DFT results

Crystal  Case  Method  Remark  Ground-state q_Bader(Ti) [e]  q_Bader(Ti) with the core hole (hole charge included) [e]
clean TiN(100) surface  surface Ti atom (bonded to 5 N, and to C of the adsorbate; 0.1 Å below the adsorbate-free surface's top heavy atom) beside intact adsorbed CF2, 0.86 nm⁻² coverage  r2SCAN on r2SCAN+rVV10 geometries  -  1.84  1.46
surface-hydroxylated anatase TiO2(001) (4.7 OH_t/nm²)  surface Ti atom (bonded to 4 O, and to 2 O of the adsorbate; 1.4 Å below the adsorbate-free surface's top heavy atom) beside the adsorbed product of the step OH* + H2O2 → OOH* + H2O, 0.78 nm⁻² coverage  r2SCAN on r2SCAN+rVV10 geometries  the real surface's full reconstruction is left out; the product may have lower forms  2.25  2.04